At the HSE06 hybrid DFT level, the Cu_i–Ge_Si center in α-quartz O2Si (charge 0, spin 1/2, about C1 symmetry, nucleus: Cu with 2 O at 1.93 to 1.98 Å and 1 Ge at 2.33 Å, part of the defect and with the most spin) (remark: transition-metal guests' couplings missed their lab check; this charge is never the stable one; much of the isotropic part may be the PAW potential's error; the orbital term is left out, and may be large) shows a smallest-magnitude principal value of the ⁶³Cu hyperfine tensor of -27.7 MHz, an intermediate-magnitude principal value of the ⁶³Cu hyperfine tensor of 226 MHz, a largest-magnitude principal value of the ⁶³Cu hyperfine tensor of 276 MHz and a core-shell contribution to the ⁶³Cu isotropic HFCC of -48.0 MHz.